DFT results

ωB97M-V//PBE0-D3(BJ) gives the gas-phase reaction POCl3 + HF → POFCl2 + HCl a ΔH_298K for the reaction of -52.5 kJ/mol, a Gibbs free energy of reaction at 298 K and 1 bar of -55 kJ/mol, a Gibbs free energy of reaction at 500 K and 1 bar of -57 kJ/mol and a Gibbs free energy of reaction at 700 K and 1 bar of -59 kJ/mol.
r²SCAN-D4//ωB97X-D3(BJ) gives the homogeneous gas reaction in which IrCl(CO)2 oxidatively adds SiH2Cl2 to afford IrH(SiHCl2)Cl(CO)2 (remark: the same calculation in ωB97M-V missed its lab check on transition metals' reaction enthalpies) a 298 K reaction enthalpy of -119.0 kJ/mol.
r²SCAN-D4//PBE0-D3(BJ) predicts that the gas-phase reaction Sn(OEt)4 + NH3 → Sn(NH2)(OEt)3 + EtOH (remark: not checked against measurements) has a ΔH_298K for the reaction of 28.6 kJ/mol.
ωB97M(2)//PBE0-D3(BJ) gives the gas-phase reaction MoF6 + SiH4 → MoHF5 + SiH3F (remark: not checked against measurements) a ΔH_298K for the reaction of 9.1 kJ/mol.
r²SCAN+rVV10//PBE0-D3(BJ) gives the gas-phase reaction CH3CH(CH3)NCH2 → CH3CHCH2 + CH2NH (remark: not checked against measurements) a ΔH_298K of reaction of 100.7 kJ/mol.
r²SCAN-D4//PBE0-D3(BJ) predicts that the gas-phase reaction WCp2H2 + H2O → WCp2H(OH) + H2 (remark: not checked against measurements) has a ΔH_298K for the reaction of 20.2 kJ/mol.
PW6B95-D3(BJ)//ωB97X-D3(BJ) gives the gas-phase silylation TiF4 + SiHCl3 → Ti(SiCl3)F3 + HF (remark: not checked against measurements) a 298 K reaction enthalpy of 186.7 kJ/mol.
PW6B95-D3(BJ)//ωB97X-D3(BJ) gives the gas-phase ligand-exchange reaction IrF6 + Zn(C2H5)2 → Ir(C2H5)F5 + Zn(C2H5)F (remark: not checked against measurements; strong spin-orbit coupling is left out) a 298 K reaction enthalpy of -146.4 kJ/mol.